perfect crystal of fcc Cu, pulled normal to (210) at 0 K with the lateral lattice held and no shear, in its smallest cell, which allows no slip by r²SCAN → mean lateral stress (at the highest normal stress, tension positive) 17.2 GPa
the Σ5 (210)[001] symmetric tilt grain boundary in fcc Al, pulled along its normal at 0 K with the lateral lattice held, 32-site bicrystal 4.0 Å across at its narrowest with boundaries 15 Å apart, 450 eV cutoff by r²SCAN → mean lateral stress (at the highest normal stress, tension positive) 7.5 GPa, shear stress on the boundary plane (at the highest normal stress) 0.0 GPa